DFT results

At the r²SCAN level, orthorhombic GaRhCo5Mo in Pmmm, no. 47 (remark: doubtful) shows a volumetric mass density of 9.825 g cm⁻³, a nearest-neighbor distance averaged over all atoms of 2.493 Å, an a of 3.618 Å, a cell length b of 5.079 Å, a lattice constant c of 5.180 Å and an average distance from Rh to its 12 nearest neighbors of 2.598 Å.

According to r²SCAN, pseudocubic Si3P4 in P-43m, no. 215 ((110) biaxial strain, ε = -1.5%) has a volumetric mass density of 2.706 g cm⁻³, a nearest-neighbor distance averaged over all atoms of 2.252 Å, a shortest Si–X distance (X in the first shell) of 2.252 Å, a distance from Si to its farthest first-shell neighbor of 2.269 Å and an εzz (z normal to the (110) plane) of 0.638 %.

At the rVV10 level, monoclinic Nb2W2Te5Se3 in Pm, no. 6 shows a volumetric mass density of 7.749 g cm⁻³, a nearest-neighbor distance averaged over all atoms of 2.688 Å, an a of 6.201 Å, a cell length b of 3.577 Å, a lattice constant c of 13.80 Å and a conventional unit cell angle β of 91.50 degrees.

At the r²SCAN level, SrNb2Cu2 in I4/mmm shows a volumetric mass density of 6.644 g cm⁻³, an a of 3.931 Å, a lattice constant c of 12.96 Å and an average nearest-neighbor distance at the 5-coordinate Cu site of 2.720 Å.

At the r²SCAN level, orthorhombic Hg2Cd2SSeTe2 in Cmm2, no. 35 shows a volumetric mass density of 6.594 g cm⁻³, a nearest-neighbor distance averaged over all atoms of 2.661 Å, an a of 8.928 Å, a cell length b of 8.946 Å, a lattice constant c of 6.257 Å and an average distance from Cd to its 4 nearest neighbors of 2.722 Å.

According to r²SCAN, hexagonal Ni2Rh3Ti3B in P-62m, no. 189 has a volumetric mass density of 8.479 g cm⁻³, a nearest-neighbor distance averaged over all atoms of 2.360 Å, an a of 6.723 Å, a lattice constant c of 2.905 Å and an average distance from Ti to its 13 nearest neighbors of 2.711 Å.

At the HSE level, tetragonal KIF in I4/mmm, no. 139 shows a volumetric mass density of 3.585 g cm⁻³, a nearest-neighbor distance averaged over all atoms of 2.596 Å, an a of 4.069 Å, a lattice constant c of 20.70 Å and an average nearest-neighbor distance at the 5-coordinate K site of 2.823 Å.

At the r²SCAN level, tetragonal AlHg2AgO4 in I-42m, no. 121 shows a volumetric mass density of 8.313 g cm⁻³, a nearest-neighbor distance averaged over all atoms of 1.968 Å, an a of 5.186 Å, a lattice constant c of 8.914 Å and an average nearest-neighbor distance at the 4-coordinate Hg site of 2.252 Å.

At the r²SCAN level, orthorhombic LuYCsF7 in Amm2, no. 38 shows a volumetric mass density of 5.088 g cm⁻³, a nearest-neighbor distance averaged over all atoms of 2.278 Å, an a of 4.350 Å, a cell length b of 6.935 Å, a lattice constant c of 11.46 Å and an average nearest-neighbor distance at the 7-coordinate Y site of 2.225 Å.

At the r²SCAN level, tetragonal In2MoTi3 in P4/mmm, no. 123 shows a volumetric mass density of 7.233 g cm⁻³, a nearest-neighbor distance averaged over all atoms of 2.821 Å, an a of 3.264 Å, a lattice constant c of 10.11 Å and an average nearest-neighbor distance at the 8-coordinate Mo site of 2.701 Å.

According to r²SCAN, hexagonal AgZnSr in P-6m2, no. 187 has a volumetric mass density of 5.540 g cm⁻³, a nearest-neighbor distance averaged over all atoms of 2.895 Å, an a of 4.567 Å, a lattice constant c of 4.328 Å and an average nearest-neighbor distance at the 3-coordinate Zn site of 2.637 Å.

According to GGA-PBEsol, rhombohedral La5C in R-3m, no. 166 has a volumetric mass density of 6.434 g cm⁻³, a nearest-neighbor distance averaged over all atoms of 3.051 Å, an a of 3.645 Å, a lattice constant c of 47.55 Å and a d_avg (La site to first-shell neighbours) of 3.538 Å.